DFT results

In experiments on Si0.5Ge0.5 (alloy, amorphous), the optical gap is 1.43 eV (film, hydrogenated a-Si,Ge:H, about 50 at.% Ge, magnetron sputtered, Tauc plot). GFN1-xTB (tight binding) gives ordered Si0.5Ge0.5 [Amm2, no. 38] (remark: doubtful: the gap is so narrow that the bands may be crossed or inverted) a theoretical electronic band gap of 0.11 eV.

DFT (PBEsol) predicts that intermetallic PdAu3 [I4/mmm, no. 139] (under uniaxial strain of -1.5% in the [001] direction) has a theoretical electronic band gap of 0.00 eV.

In the lab, ZnS (sphalerite, F-43m) shows a band gap of 3.8 eV (p-type). GW (G0W0 from LDA) gives zinc-blende ZnS [F-43m] (-1% biaxial strain in the (001) plane) a theoretical electronic band gap of 3.39 eV.

Measurements on unstrained KNiF3 (cubic perovskite, Pm-3m) find a band gap of 6.2 eV (approximate value). mBJ gives cubic perovskite KNiF3 [Pm-3m] (-2.4% uniaxial strain along [110]) a theoretical electronic band gap of 6.37 eV.